First-principles data

DFT-PBE run on InAl2P3 in Pmm2, neutral Al vacancy (site 3 of 3), 24-atom cell, from the pure elements finished: E_f = 4.75 eV
DFT-PBEsol run on WReO6 in P4/mmm, neutral Re vacancy, 32-atom cell, from the pure elements finished: E_f = 13.21 eV
DFT-PBEsol run on ditantalum silicide (Ta2Si) in I4/mcm, neutral Si-on-Ta antisite, 24-atom cell, Si-rich (remark: doubtful: it includes the strain energy of another functional's geometry) finished: E_f = 1.13 eV
PET-OMat-S (machine-learned potential) run on Pb5Sn2S4Se3 in C2, neutral S vacancy (site 4 of 4), 28-atom cell, from the pure elements finished: E_f = 2.12 eV
DFT-PBE run on HfSiC2 in R3m, neutral Hf-on-Si antisite, under +2.25% of biaxial strain in the (0001) plane (on the ordered crystal's own axes), 28-atom cell, from the pure elements finished: E_f = -1.03 eV
DFT-PBE run on Mg4SnSiO8 in F-43m, neutral Sn-on-Mg antisite, 28-atom cell, from the pure elements finished: E_f = 5.19 eV
MACE-MPA-0 (machine-learned potential) run on hafnium germanate (HfGeO4) in Cmmm, neutral Hf vacancy, under -0.8% of biaxial strain in the (010) plane (on the ordered crystal's own axes), 24-atom cell, from the pure elements finished: E_f = 14.97 eV
DFT-PBEsol run on beta-HgS in F-43m, neutral Hg vacancy, 32-atom cell, Hg-rich (remark: doubtful) finished: E_f = 2.20 eV
PBE+D3(BJ) run on C15 MgZn2 in Fd-3m, neutral Mg vacancy, 24-atom cell, Mg-rich (remark: doubtful: it includes the strain energy of another functional's geometry) finished: E_f = 1.35 eV
DFT-PBEsol run on A15 Zr3Sn, neutral Zr-on-Sn antisite, 32-atom cell, Zr-rich finished: E_f = -0.34 eV
DFT-PBEsol run on alpha-magnesium antimonide, neutral Sb vacancy, 45-atom cell, Mg-rich (remark: doubtful) finished: E_f = 1.22 eV
LAK run on Ti2HfCN2 in Imm2, neutral N vacancy (site 2 of 2), 30-atom cell, from the pure elements (remark: doubtful: it includes the strain energy of another functional's geometry) finished: E_f = 3.03 eV